formula, case, functional, remark, result
hydroxyl-covered (0001) face of alpha-Al2O3 bearing 15.3 bridged OH groups per square nanometre, "Al atom (in C2H6Al; bonded to 2 C, and to 2 O of the surface) of the adsorbed product of the step O-SiMe3* + AlMe3 → O-AlMe2* + SiMe4 (earlier: SiMe3(NMe2) binds at O-H and loses NMe2 as HNMe2), θ = 0.73 nm⁻²", HSE06 ΔSCF on r2SCAN+rVV10 geometries, "its lab check passed, but had no case like this; the product may have lower forms", Al 2p3/2 binding energy shift relative to the substrate peak -0.25 eV
bare NiAl(110), "surface Al atom (bonded to 6 Ni and 2 Al, and to N of the adsorbate; 0.2 Å above the adsorbate-free surface's top heavy atom) beside intact adsorbed MeNH2, coverage 1.08 per nm²", PBEsol ΔSCF on r2SCAN+rVV10 geometries, "its lab check passed, but had no case like this", Al 2p3/2 binding energy shift relative to the substrate peak 0.31 eV
bare RuAl(110), "surface Al atom (bonded to 6 Ru and 4 Al, and to Mg of the adsorbate; 0.1 Å below the adsorbate-free surface's top heavy atom) beside reacted MgCp2 (split into C5H5Mg (on Al and Ru) and C5H5 (on Ru)), coverage 1.00 per nm²", RPBE ΔSCF on r2SCAN+rVV10 geometries, "its lab check passed, but had no case like this; other products may be lower", Al 2p3/2 binding energy shift relative to the substrate peak 0.07 eV
bare AlN(10-10), "surface Al atom (bonded to 3 N, and to Cl of the adsorbate; level with the adsorbate-free surface's top heavy atom) beside reacted AlMe2Cl (split into CH3AlCl (on Al and N) and CH3 (on Al)), coverage 1.08 per nm²", HSE06 ΔSCF on r2SCAN+rVV10 geometries, "its lab check passed, but had no case like this; other products may be lower", Al 2p3/2 binding energy shift relative to the substrate peak 0.69 eV
α-quartz SiO2(0001) with 9.7 geminal silanols per nm², "Al atom (bonded to 3 C, and to O of the surface) of intact adsorbed AlEt3, coverage 0.70 per nm²", HSE06 ΔSCF on r2SCAN+rVV10 geometries, not checked against measurements, Al 2p3/2 core-level shift relative to Al bonded to 3 C in gas-phase AlEt3 -1.26 eV